Calculated properties

Ru/ML-WS2 (single adatom) at 3% biaxial tension / r2SCAN+rVV10 / adatom–S bond length (shortest) at the most stable site: 2.28 Å / adatom height at the lowest-energy site, relative to the outermost atom of the clean surface: 1.18 Å / Bader charge in the ground-state adsorption site: 0.38 e / adatom local spin magnetic moment, magnitude, by Hirshfeld analysis at the energetically most favorable site: 1.45 μ_B